Calculations on AgZrPd2 (P63/mmc) with DFT-r2SCAN yield a crystallographic density Dx of 9.549 g/cm³, a mean NN distance of 2.717 Å, a unit-cell parameter a of 4.446 Å, a c-axis length of 8.370 Å and a mean bond length between the Ag site and its 6 nearest neighbours of 2.674 Å.